Compound; System; Functional; Remark; Result
low-density amorphous InGaZnO4 (5.53 g/cm³); "O atom (neighbours Zn at 1.88 Å (which has 2 O), Zn at 1.89 Å (4 O), In at 2.14 Å (5 O); 3.3 Å from the defect) at an O vacancy (charge 0; the missing O was bonded to 2 In, 1 Ga and 1 Zn; nearest metals Zn at 1.5 Å, Ga at 1.6 Å, In at 2.3 Å, In at 2.6 Å and Zn at 3.8 Å)"; r2SCAN meta-GGA; "such values missed their lab check; a learned potential made the glass"; "¹⁷O QCC (C_Q) 5.03 MHz; electric field gradient asymmetry parameter 0.28"
non-crystalline In–Ga–Zn oxide with [In]:[Ga]:[Zn] = 1:1:2; "O atom (bonded to 1 Ga and 2 Zn; to 1 Ga and 3 Zn without the defect; 3.53 Å from the defect) at interstitial H (charge +1; as a hydroxyl; nearest metals Zn at 2.3 Å, Zn at 2.6 Å, Zn at 2.6 Å, In at 2.7 Å and In at 2.8 Å)"; r2SCAN meta-GGA; "such values missed their lab check; a learned potential made the glass"; "¹⁷O QCC (C_Q) -5.61 MHz; electric field gradient asymmetry parameter 0.61"
amorphous In-Ga-Zn oxide (In:Ga:Zn = 3:1:2); O atom (bonded to 4 In at 2.13 to 2.45 Å), defect-free, quenched sample 1; HSE06 on r²SCAN geometries; "such values missed their lab check; a learned potential made the glass"; ¹⁷O QCC (C_Q) 3.11 MHz